First-principles data

Within harmonic transition-state theory on optB88-vdW//rev-vdW-DF2, the reaction Zr(C2H5)F3* → ZrF3* + C2H5* on Al-terminated D0₂₃-ZrAl3(110) (remark: the same calculation in rev-vdW-DF2 missed its lab check on barriers) is found to have a log10 of the forward rate constant in s⁻¹ (200 °C) of 3.8, a log10 of the forward rate constant in s⁻¹ (300 °C) of 5.6, a log10 of the forward rate constant in s⁻¹ (400 °C) of 6.8 and a log10 of the backward rate constant in s⁻¹ (300 °C, per site at unit coverages) of 8.8.
Within RPBE//r2SCAN+rVV10, the removal of one surface atom as TaH(g) on cubic TaN(100) + 10.4 H/nm² (adsorbed on the bare surface) (0.77 nm² surface cell) (remark: not checked against measurements; a rebuilt layer, which a real surface needn't reach; an upper bound; r2SCAN+rVV10's magnetism here may be an artefact; the slab may be too thin; the starting surface has a lower form) is found to have a removal energy (at the easiest site found, with any ligands taken from the surface) of 7.14 eV.
C on O's site with added F near the interface of amorphous HfO2 on amorphous InGaZnO4 (3.1 Å into the amorphous InGaZnO4 from interface 1) was studied in hybrid DFT (HSE06) (remark: one site in one model; includes a wider rearrangement of the stack; an unsure charge correction; not checked against measurements), where its binding energy (positive if bound) relative to interstitial F 5.0 Å into the amorphous InGaZnO4 (Fermi level at the VBM of amorphous InGaZnO4) equals 0.82 eV, its binding energy (positive if bound) relative to interstitial F 5.0 Å into the amorphous InGaZnO4 (Fermi level at mid-gap of amorphous InGaZnO4) equals 0.82 eV and its binding energy (positive if bound) relative to interstitial F 5.0 Å into the amorphous InGaZnO4 (Fermi level at the CBM of amorphous InGaZnO4) equals 0.82 eV.
Within DFT (r2SCAN), Mg on Zn's site next to N on O's site in InGaZnO4 (P2/m) (with its cations ordered, on the O site with 2 Ga + 2 Zn neighbours at a mean 2.03 Å, net spin 1 μB at charge 0 and 0 μB at charge -1) (remark: the pair isn't bound at some charges; from an extrapolated curve; such barriers missed their lab check, and real ones can be far lower) is found to have a classical capture barrier from the configuration-coordinate curves (hole capture at charge -1) of 0.02 eV.
Within PBEsol ΔSCF on r2SCAN+rVV10 geometries, a Cl atom (bonded to Mo) of intact adsorbed MoOCl4 on bare Co(0001) (coverage 1.19 per nm²) (remark: its lab check passed, but had no case like this; at best metastable, as a reacted form is lower; a charge-transfer final state, so the main line may lie higher) is found to have a core-level Cl 2p3/2 binding energy (from the Fermi level, calibrated to one measured line) of 197.78 eV.
the Si-H cleavage reaction between F⁻(aq) and the SiH(GeH3)(OH)-H cluster model of SiGe (3 extra explicit H2O, [etchant] = 1 M, associative pathway) was studied in DLPNO-CCSD(T)/CBS//B3LYP-D4 plus ωB97M-V/SMD solvation (remark: this method missed its lab check; the change with temperature is unreliable; rough, as its top isn't a saddle), where its log10 of the Eyring rate per bond in s⁻¹ (80 °C, 1 mol/L of etchant) equals -2.6.
Within hybrid DFT (HSE06), a complex of Ge incorporated on the Y sublattice and the H interstitial in cubic yttrium sesquioxide (charge +1, spin 1/2, on the Y site with 6 O at a mean 2.28 Å, about C1 symmetry, nucleus: O with 1 H at 0.98 Å and 3 Y at 2.25 to 2.38 Å, 3.07 Å from the atom with the most spin) (remark: this charge is never the stable one) is found to have a principal ¹⁷O hyperfine value (smallest in size) of -23.7 MHz, a principal ¹⁷O hyperfine value (middle in size) of -23.9 MHz, a principal ¹⁷O hyperfine value (largest in size) of -56.4 MHz and a core-polarization part of the isotropic ¹⁷O hyperfine coupling of 8.40 MHz.
Within r2SCAN on HSE06 geometries, Si on Al's site next to Zn on Al's site in alpha-Al2O3 (R-3c) (charge -1, spin 1/2, about C1 symmetry, nucleus: Al with 6 O at 1.84 to 1.97 Å, 3.37 Å from the atom with the most spin) (remark: this charge is never the stable one) is found to have a quadrupole coupling eQVzz/h of ²⁷Al of 2.50 MHz and a net spin on the atom (in its Voronoi cell) of 0.005 electrons.
Within DFT (r2SCAN), Pd at the coincidence interface of Mo(110) with Ta-terminated WC-type TaN(0001) (one solute atom per 1.05 nm², matched at 15:14 surface cells, rotated by 0.4°, TaN strained by 1.4% and -0.7%) (remark: not checked against measurements; an idealized interface, with no sites tried inside the TaN; the host has moments that may be an artifact) is found to have a free-surface segregation energy from a substitutional site in bulk Mo (negative if bound) (solute on the Mo fracture surface) of -1.29 eV.
Within r2SCAN+rVV10 on rev-vdW-DF2 geometries, an ordered monolayer of the carboxylic acid C9H18O2 (R-COOH → RCOO* + H*, R = octyl, H* on a surface anion) on adsorbate-free AlN(10-10) (molecular coverage 4.32 nm⁻², 2 per periodic cell) (remark: this kind of calculation missed its lab check; such changes were mostly too negative) is found to have a change in work function on coating (the step in the vacuum level, with no band bending) of -0.51 eV.
In on Hf's site next to Nb on Hf's site in monoclinic HfO2 (P21/c) (charge +1, spin 1/2, about C1 symmetry, nucleus: Nb with 7 O at 1.88 to 2.26 Å, part of the defect, 3.75 Å from the atom with the most spin) was studied in DD-PBE0 on HSE06 geometries (remark: not checked against measurements), where its quadrupole coupling eQVzz/h of ⁹³Nb equals -53.6 MHz.
Ti diffusion by exchange with a vacancy in ruthenium monosilicide (Pm-3m, no. 221) (occupying the Ru lattice site, associated with a missing Ru atom) was studied in DFT (r2SCAN), where its Bader charge of Ti (at the transition state) equals 1.12 e, its magnetic moment of Ti (at the transition state) equals 0.19 μB, its relaxation volume (at the transition state) equals 6.0 Å³, its shortest Ti-Si distance (at the transition state) equals 2.49 Å and its shortest Ti-Ru distance (at the transition state) equals 2.97 Å.
The Mo_Al-H_i pair in aluminium (Fm-3m, no. 225) (cell with 108 lattice sites, defect–defect distance 1.77 Å, 3 bridging host atoms, H 3-fold coordinated to Al) was studied in RPBE on rescaled r2SCAN geometries (remark: not checked against measurements), where its binding energy (positive if they attract) equals 0.081 eV.
ZrF4(ad) + H(ad) → ZrF3(ad) + HF(ad) on Si-terminated ZrSi2(021), axes chosen so that c < a < b was studied in RPBE//rev-vdW-DF2 (remark: the path's real top is probably higher; only an estimate, as no saddle converged), where its activation barrier from the separately adsorbed reactants equals 1.60 eV.
an Al vacancy in the near-interface region of SiO2 on polar-face Al0.25Ga0.75N (1.4 Å deep in Al0.25Ga0.75N from interface 2, the N-polar (000-1) face of Al0.25Ga0.75N in contact with SiO2, 4-fold N coordinated) was studied in TASK (remark: one site in one model; a metastable level in HSE06; the defect moves or rebonds away from this site; includes a wider rearrangement of the stack; the same calculation in HSE06 missed its lab check), where its transition level above valence band of Al0.25Ga0.75N (+1/-1) equals 1.14 eV.
Within HSE06 on r2SCAN geometries, an O atom (bonded to 1 In and 1 Ga; to 2 In and 1 Ga without the defect; 1.67 Å from the defect) at interstitial H (charge -1; as a hydroxyl; nearest metals Ga at 2.3 Å, Zn at 2.4 Å, In at 3.0 Å, Ga at 3.1 Å and In at 3.1 Å) in amorphous In-Ga-Zn oxide (In:Ga:Zn = 1:1:2) (remark: such values missed their lab check; a learned potential made the glass; it may ionize in a larger cell; metals trap two of the electrons, and in HSE06 such forms are almost never as stable as charge +1) is found to have a quadrupole coupling C_Q of ¹⁷O of 4.65 MHz.
Within r2SCAN molecular dynamics, the recoil ejection of WO from the surface of clean W(110) + 1.2 O/nm² (kick along the outward normal to the group WO as a whole with ligands that it shared with its neighbours, which has 10 W-W and 2 O-W bonds to the surface and whose W lies 1.16 Å below the highest atom, 0.85 nm² cell at 0 K) (remark: this method missed its lab check on differences between elements' cohesive energies; the threshold for a recoil of one of its atoms alone could be quite different) is found to have a threshold recoil energy (at which the W leaves as W) of 11.3 eV.
Within rev-vdW-DF2 with HSE06 band edges, Sr incorporated on the Hf sublattice in ordered Hf0.5Zr0.5O2 (P21, no. 4) (atomically ordered alloy, each species in equilibrium with its pure elemental phase) (remark: not checked against measurements) is found to have a formation energy with Fermi level in mid gap of 3.77 eV and a most stable charge with Fermi level in mid gap of -2 e.
An O atom (bonded to 1 In and 2 Zn; 2.77 Å from the defect) at an O vacancy (charge 0; the missing O was bonded to 3 In and 1 Zn; nearest metals In at 1.7 Å, Zn at 1.9 Å, In at 2.5 Å, In at 2.6 Å and In at 3.2 Å) in non-crystalline In–Ga–Zn oxide with [In]:[Ga]:[Zn] = 2:1:3 was studied in LAK on r2SCAN geometries (remark: such values missed their lab check; a learned potential made the glass; includes a lasting rearrangement of the glass), where its quadrupole coupling C_Q of ¹⁷O equals 4.34 MHz.
Within DFT (r2SCAN), an O atom (bonded to 2 In and 1 Ga; 2.32 Å from the defect) at interstitial H (charge +1; as a hydroxyl; nearest metals In at 2.4 Å, In at 2.4 Å, In at 3.0 Å, Ga at 3.1 Å and Ga at 3.1 Å) in amorphous oxide of In and Ga in the atomic ratio 2:1 (remark: not checked against measurements; a learned potential made the glass; without the cell's charged background, about 0.2 eV higher per unit of positive charge; with the core hole its sign may differ) is found to have an initial-state O 1s binding-energy shift (relative to its element's mean in the defect-free film) of -0.82 eV and an initial-state O 1s binding-energy shift (relative to the same atom without the defect) of -0.12 eV.
Hf at the Σ13 symmetric tilt grain boundary of bcc Mo with boundary plane (431) and tilt axis [-111] (1 solute atom per 1.01 nm²) was studied in DFT (PBEsol) (remark: only its sign in r2SCAN was checked against measurements), where its Rice-Wang change in the work of separation per solute atom (negative if embrittling) (solute at its most stable site on either fracture surface) equals 0.01 eV.
Within HSE06 on r2SCAN geometries, an Ru atom dissolved interstitially in amorphous GeO2 (charge state q = +1, arithmetic mean over cells) (remark: not checked against measurements; a learned potential made the glass; an electronic state is unsure) is found to have a barrier to migrate 10 Å from its lowest site of 2.16 eV.
Within PBEsol ΔSCF on HSE06 geometries, an N atom (bonded to 3 Si at 1.73 to 1.75 Å; 4.4 Å from the defect's centre; 1.0 Å into the 4H-SiC from the interface) at interstitial H (charge -1; 2.4 Å into the amorphous SiO2 from the interface) in a stack of SiO2/4H-SiC(11-20) system with nitrogen incorporation (remark: atoms' shifts narrowly missed their lab check; one small model of the interface) is found to have a core-level N 1s binding energy (from the valence band maximum of 4H-SiC, calibrated to one measured line) of 396.30 eV.
A complex of P incorporated on the Si sublattice and the H interstitial in hafnium(IV) silicate (I41/amd, no. 141) (charge -2, atom: Si with 1 H at 1.55 Å, 4 O at 1.73 to 1.78 Å and 1 P at 2.30 Å, 1.5 Å from the defect) was studied in DFT (r2SCAN), where its Bader charge of Si (ground state) equals 3.10 e and its change in the Bader charge of Si (from the perfect crystal) equals -0.09 e.
Within DFT (r2SCAN), LiF (Fm-3m) (in shear on (110) along [1-10], other stresses relaxed) (remark: past the first instability in r2SCAN) is found to have a distance between the Li-F neighbours that the load stretches most (at 14% shear strain) of 2.173 Å, a distance between the Li-F neighbours that the load stretches most (at 17.5% shear strain) of 2.227 Å, a distance between the Li-F neighbours that the load stretches most (at 21% shear strain) of 2.286 Å, a distance between the Li-F neighbours that the load stretches most (at 24.5% shear strain) of 2.346 Å, a distance between the Li-F neighbours that the load stretches most (at 28% shear strain) of 2.407 Å and a distance between the Li-F neighbours that the load stretches most (at 31.5% shear strain) of 2.470 Å.
Within DFT (r2SCAN), an O atom (bonded to 2 In and 2 Zn; 2.93 Å from the defect) at interstitial H (charge +1; as a hydroxyl; nearest metals Zn at 2.4 Å, Zn at 2.5 Å, Zn at 2.5 Å, In at 2.8 Å and Zn at 2.9 Å) in amorphous oxide of In and Zn in the atomic ratio 2:1 (remark: such values missed their lab check; a learned potential made the glass; the sign means little, as η is near 1) is found to have a quadrupole coupling C_Q of ¹⁷O of -2.18 MHz and a field-gradient asymmetry η of 0.98.
Within r2SCAN+rVV10, a C atom (in C6H18BiClSbSi2; bonded to 3 H and Si; one of 6 alike) of the adsorbed product of the step O-BiCl2* + Sb(SiMe3)3 → O-BiCl(Sb(SiMe3)2)* + SiMe3Cl (earlier: BiCl3 binds at O-H and loses Cl as HCl) on α-cristobalite SiO2(101) with 4.9 single silanols per nm² (coverage 0.61 per nm²) (remark: the product may have lower forms) is found to have a bond length C-H of 1.09 Å, a bond length C-Si of 1.87 Å and a height above the adsorbate-free surface's top heavy atom of 2.9 Å.
the gas-phase reaction Mo(MeCp)(CO)(NO) + SiF(OH)(OSiH3)2 → MoH(OSiF(OSiH3)2)(MeCp)(CO)(NO) (second reactant: a molecular model of a silanol beside a fluoride; surface modeled: silica) was studied in ωB97X-D3(BJ), where its activation entropy at 298 K and 1 bar (from separated reactants, singlet path) equals -228.5 J/(mol K) and its zero-point contribution to the activation enthalpy (from separated reactants, singlet path) equals -4.4 kJ/mol.
Mg diffusion along the coincidence interface of Cu(111) with Ti(0001) (matched at 4:3 surface cells, rotated by 30°, Ti strained by -0.6% and -0.6%) was studied in DFT (PBEsol) (remark: the same calculation in r2SCAN missed its lab check; an idealized interface), where its migration barrier of the pair of substitutional Mg and a vacancy on Cu sites (along [-101]) equals 1.13 eV and its migration barrier of the pair of substitutional Mg and a vacancy on Cu sites (along [1-21]) equals 1.13 eV.
Within r2SCAN+rVV10, the etch step (*Ge)2(*GeH)Si(OH) + HF(g) + HF(g) → (*Ge)2SiF(OH) + *GeH2 + HF(g) (HF breaking the Si-Ge dimer bond, with a second HF as the proton's relay) on Si0.5Ge0.5(100) surface with OH on the Si atom and H on the Ge atom of every dimer, on alternating sides of the dimer row (attack on the 2.46 Å bond of the Si with pre-reaction bonds to O (1.66 Å) and Ge (2.39, 2.39, 2.46 Å), in a cell of 1.22 nm²) (remark: not checked against measurements; one random arrangement of the alloy) is found to have a co-adsorption energy of both molecules before reaction (negative if bound) of -1.43 eV, a reaction energy (from the separated reactants to the separated products) of -1.42 eV, a reaction energy (from the separated reactants to the separated products, at the best site found) of -1.50 eV, a reaction energy (from the separated reactants to the adsorbed products, before desorption) of -1.92 eV and a desorption energy of the gaseous product of 0.50 eV.
Within G0W0@ωB97X-D3(BJ)//ωB97X-D3(BJ), gaseous Zn(allyl) (name: (allyl)zinc) (remark: not checked against measurements) is found to have a binding energy of occupied level 1 (counted from the highest, with levels of like energy grouped) of 7.1 eV, a binding energy of occupied level 2 (counted from the highest, with levels of like energy grouped) of 8.6 eV, a binding energy of occupied level 3 (counted from the highest, with levels of like energy grouped) of 9.3 eV, a binding energy of occupied level 4 (counted from the highest, with levels of like energy grouped) of 11.4 eV, a binding energy of occupied level 5 (counted from the highest, with levels of like energy grouped) of 12.3 eV and a binding energy of occupied level 6 (counted from the highest, with levels of like energy grouped) of 12.5 eV.
a shorted capacitor of wurtzite AlN (0001) between Pt(111) electrodes (8 cation planes thick, fcc Pt strained to fit the film, single domain, with 1/3 O added for each outermost cation at its top interface) was studied in RPBE on r2SCAN+rVV10 geometries (remark: not checked against measurements; an electrode reconstructed; an interface reacted; such voltages were far off in lab checks, mostly with the wrong sign), where its built-in voltage (top electron barrier minus bottom, at zero displacement field) equals -0.68 V.